Simulation summary

* cubic Hf$_{2}$TaRe$_{3}$ (space group P4$_{3}$32): r²SCAN density ρ 17.12 g/cm3, E$_{compound}$ − E$_{competing}$ phases -12 meV atom⁻¹, cohesive energy 7.65 eV per atom, N(E$_{F}$) 0.60 per eV per atom
* monoclinic ordered GeTe$_{0.75}$S$_{0.25}$ (space group C2/m): r2SCAN+rVV10 density ρ 5.47 g/cm3, E$_{compound}$ − E$_{competing}$ phases 26 meV atom⁻¹, cohesive energy 3.45 eV per atom, N(E$_{F}$) 0.04 per eV per atom
* rhombohedral LaThSc$_{2}$Bi$_{2}$Sb$_{2}$ (space group R$\bar{3}$m): r²SCAN density ρ 7.66 g/cm3, E$_{compound}$ − E$_{competing}$ phases 42 meV atom⁻¹, cohesive energy 4.50 eV per atom, N(E$_{F}$) 0.32 per eV per atom
* cubic CdBe$_{3}$Se$_{4}$ (space group P$\bar{4}$3m): r²SCAN density ρ 4.75 g/cm3, cohesive energy 3.63 eV per atom
* Bi8TiF6 (space group P4212): r²SCAN density ρ 7.20 g/cm3, cohesive energy 3.50 eV per atom
* triclinic MnSi$_{3}$P$_{5}$ (space group P1): r²SCAN density ρ 3.42 g/cm3, E$_{compound}$ − E$_{competing}$ phases 64 meV atom⁻¹, cohesive energy 4.01 eV per atom
* Cs2MnAl(CN)6 (space group Fm-3m): r2SCAN+rVV10 density ρ 3.31 g/cm3, E$_{compound}$ − E$_{competing}$ phases 39 meV atom⁻¹, cohesive energy 5.69 eV per atom
* orthorhombic HfTa$_{2}$C$_{2}$ (space group Immm): r²SCAN density ρ 13.70 g/cm3, E$_{compound}$ − E$_{competing}$ phases 86 meV atom⁻¹, cohesive energy 8.27 eV per atom, N(E$_{F}$) 0.28 per eV per atom